Computed values

FeAsS$_4$ [C2/m] was studied in r2SCAN+rVV10 (remark: not the ground state), where its E$_{form}$ equals -0.32 eV per atom.
SnSiGe$_5$C [Pm] was studied in DFT-PBEsol, where its E$_{form}$ equals 0.32 eV per atom.
Within hybrid DFT (HSE06), MoSi2-type Ti$_2$Zn is found to have an E$_{form}$ of -0.17 eV per atom.
HfCoZn [Cmcm] was studied in DFT (LDA), where its E$_{form}$ equals -0.45 eV per atom.
Sn$_2$TiSe$_6$ [C2/m] was studied in r2SCAN+rVV10, where its E$_{form}$ equals -0.68 eV per atom.
CrIr5 [Cmmm] was studied in hybrid DFT (HSE06), where its E$_{form}$ equals -0.12 eV per atom.
Within DFT (r2SCAN), Cu$_2$TlAlSeS$_3$ [P1] is found to have an E$_{form}$ of -0.61 eV per atom.
ordered Sc$_3$Sn$_{0.5}$Si$_{0.5}$O [Fm$\bar{3}$m] was studied in hybrid DFT (HSE06), where its E$_{form}$ equals -1.49 eV per atom.
Sr$_2$Se$_3$ [I4$_1$md] was studied in DFT-PBEsol, where its E$_{form}$ equals -1.56 eV per atom.
Within hybrid DFT (HSE06), BaZnS2O8 [R-3] (remark: doubtful: it includes the strain energy of another functional's geometry) is found to have an E$_{form}$ of -1.91 eV per atom.
K$_2$CuAs [Cmcm] was studied in hybrid DFT (HSE06), where its E$_{form}$ equals -0.43 eV per atom.
Within hybrid DFT (HSE06), HfNi2Si3 [P-4m2] is found to have an E$_{form}$ of -0.47 eV per atom.
WHf$_3$S$_8$ [P$\bar{6}$m2] was studied in DFT (r2SCAN) (remark: doubtful: it includes the strain energy of another functional's geometry), where its E$_{form}$ equals -1.35 eV per atom.
TiSi$_3$C$_4$ [R3m] was studied in vdW-DF-cx, where its E$_{form}$ equals -0.17 eV per atom.
Within MS2, half-Heusler HfRhAs is found to have an E$_{form}$ of -0.95 eV per atom.
MgCuInTe$_2$S [Cm] was studied in MACE-MPA-0 (machine-learned potential), where its E$_{form}$ equals -0.56 eV per atom.